Computed values

orthorhombic dinickel silicide (Pnma), Si interstitial (Si_{i}), (Si-Si)_Si dumbbell interstitial, ~⟨201⟩ orientation by r2SCAN => ΔV_rel, 144-site supercell 19.0 Å³
amorphous SiO2 with 4.1 OH per nm², C atom (bonded to 2 H, N and C; C-N 1.50 Å, C-C 1.52 Å) of intact adsorbed Hf(NEtMe)4, coverage 0.69 per nm² by r2SCAN ΔSCF on r2SCAN+rVV10 geometries (remark: not checked against measurements; one small patch, and a learned potential made the glass; the surface is metastable, as it has a lower form; at best metastable, as a reacted form is lower) => C 1s binding energy shift relative to C bonded to 2 H, N and C in gas-phase Hf(NEtMe)4 0.64 eV, initial-state part of the C 1s shift (relative to C bonded to 2 H, N and C in gaseous Hf(NEtMe)4) 1.30 eV, final-state (screening) part of the C 1s shift (relative to C bonded to 2 H, N and C in gaseous Hf(NEtMe)4) -0.66 eV
orthorhombic HfAl (Cmcm), Al lattice sites left vacant at random, mean over directions with stationary atoms, defect-to-lattice-site ratio 6.2:100, or 12% of the aluminum positions by r2SCAN + Kubo-Greenwood on PBEsol geometries (remark: not checked against measurements) => ρ_0 100 μΩ-cm, ratio of residual resistivity ρ_0 to defect content 16 μΩ cm per % of sites
bare Ru(0001) surface, tetrakis(tert-butoxo)hafnium adsorbed on a full inhibitor layer of butanal (bound by butanal → C4H7O* + ½ H2; 3.8 per nm²), less one molecule per cell,, in-plane cell area 1.57 nm², pressure of the gas 10 Pa by transition-state theory on rev-vdW-DF2//r2SCAN+rVV10 (remark: not checked against measurements; the inhibitors move aside, over an unknown barrier; with estimated vibrations) => log₁₀ of the equilibrium fractional surface coverage of the undissociated molecule at 250 °C, reactions excluded -8.3
WC(21-33) twin GB (WC prototype) by PBEsol (remark: not checked against measurements) => grain boundary energy per unit area 3.868 J/m^2
aluminum(III) oxide, lattice O atom given an initial recoil energy, corundum structure, PKA coordinated by 4 Al, 190-atom supercell at 0 K, recoil direction [0.96 -1 0.04 0.74], 29° from the direction to a bonded neighbor, impact parameter 0.8 Å with the O atom 2.6 Å ahead, single trajectory, PKA energy 46.9 eV by PBEsol on r2SCAN geometries (remark: not checked against measurements) => max. PE over trajectory frames (perfect lattice taken as zero) 32.27 eV
a Ge dangling bond (backed by three Si) near the interface of SiO2 on relaxed Si0.75Ge0.25(001), 0.5 Å into the Si0.75Ge0.25 from interface 2, total charge 0, reaction: Ge• + H2 → Ge-H + H by r2SCAN+rVV10 (remark: one path at one site in one model; the released atom ends up bonded, not free; the reactants have a lower arrangement; the same calculation in HSE06 missed its lab check) => forward activation energy 0.19 eV, reaction energy ΔE_r (E_FS − E_IS) -0.69 eV
CaAuCd (Pnma), r2SCAN structure, axes b < a < c by r2SCAN => ⟨v_F⟩ 6.96 ×10⁵ m/s
amorphous oxide with a metal composition of In:Ga:Zn = 2:1:2, In atom (bonded to 6 O; 3.60 Å from the defect) at an O vacancy holding one H (charge -1; as H on metal; the missing O was bonded to 1 In, 1 Ga and 1 Zn; nearest metals Ga at 1.8 Å, Zn at 2.0 Å, In at 2.5 Å, Zn at 3.0 Å and Zn at 3.3 Å) by HSE06 on r2SCAN geometries (remark: such values missed their lab check, which had only other elements; a learned potential made the glass; it may ionize in a larger cell; metals trap two of the electrons, and in HSE06 such forms are almost never as stable as charge +1; includes a lasting rearrangement of the glass) => quadrupole coupling constant C_Q of ¹¹⁵In -159 MHz
gas-phase dissociation ZnEt(SMe)⁻ → Zn(SMe)⁻ + C2H5 by ωB97M-V//ωB97X-D3(BJ) (remark: not checked against measurements) => 0 K dissociation energy 1.17 eV
polar orthorhombic (Pca21) ZrO2 with Y on 6.25% of the cation sites and compensating vacancies on 1.56% of the O sites, (001) film, -2% biaxial strain, Zr30Y2O63 SQS cell, homogeneous polarization switching with polar and spacer layers interchanged by r2SCAN+rVV10 => average displacement of the anions with respect to the cations 0.549 Å, effective charge per anion over the polarization reversal path -2.05 e
surface reaction CH3N(CH2)CH3* + O* ⟶ CH3N(CH2)CH2* + OH* on the Mo(110) slab by rev-vdW-DF2 (remark: this method missed its lab check) => E_a relative to separately adsorbed reactants 1.30 eV